gallium antimonide/In$_{0.5}$Ga$_{0.5}$As$_{0.75}$Sb$_{0.25}$ grown on GaSb(001) / HSE06 + spin-orbit coupling / conduction-band offset (In$_{0.5}$Ga$_{0.5}$As$_{0.75}$Sb$_{0.25}$ minus GaSb): -0.702 eV / valence-band offset (GaSb minus In$_{0.5}$Ga$_{0.5}$As$_{0.75}$Sb$_{0.25}$): 0.278 eV / calculated E$_{g}$(GaSb): 0.589 eV / calculated E$_{g}$(In$_{0.5}$Ga$_{0.5}$As$_{0.75}$Sb$_{0.25}$): 0.165 eV
GaAs/In0.8125Al0.1875P on GaAs(001) / HSE06 + spin-orbit coupling / conduction-band offset (In$_{0.8125}$Al$_{0.1875}$P minus GaAs): 0.104 eV / valence-band offset (GaAs minus In$_{0.8125}$Al$_{0.1875}$P): 0.465 eV / calculated E$_{g}$(GaAs): 1.30 eV / calculated E$_{g}$(In$_{0.8125}$Al$_{0.1875}$P): 1.87 eV
aluminum antimonide/In$_{0.5}$Al$_{0.5}$As$_{0.5625}$Sb$_{0.4375}$ grown on GaSb(110) / HSE06 + spin-orbit coupling / conduction-band offset (In$_{0.5}$Al$_{0.5}$As$_{0.5625}$Sb$_{0.4375}$ minus AlSb): -0.598 eV / valence-band offset (AlSb minus In$_{0.5}$Al$_{0.5}$As$_{0.5625}$Sb$_{0.4375}$): 0.119 eV / calculated E$_{g}$(AlSb): 1.43 eV / calculated E$_{g}$(In$_{0.5}$Al$_{0.5}$As$_{0.5625}$Sb$_{0.4375}$): 0.954 eV
Al0.6875In0.3125As/aluminum arsenide grown on Al0.6875In0.3125As(110) / HSE06 + spin-orbit coupling / conduction-band offset (AlAs minus Al0.6875In0.3125As): -0.113 eV / valence-band offset (Al0.6875In0.3125As minus AlAs): 0.117 eV / calculated E$_{g}$(Al0.6875In0.3125As): 1.88 eV / calculated E$_{g}$(AlAs): 1.89 eV